Simulation summary

Compound; System; Theory; Isotropic ¹⁴N hyperfine coupling a [MHz]; Axial ¹⁴N hyperfine coupling b (A∥ = a + 2b) [MHz]; Quadrupole coupling eQVzz/h of ¹⁴N [MHz]; Net spin on the atom (in its Voronoi cell) [electrons]
alpha-alumina; complex of a N-for-O substitution and an O vacancy, charge 0, spin 1/2, about C1 symmetry, nucleus: N with 4 Al at 1.83 to 1.88 Å, part of the defect, 4.12 Å from the atom with the most spin; PBEsol on HSE06 geometries; 11.1; 3.22; 1.24; 0.066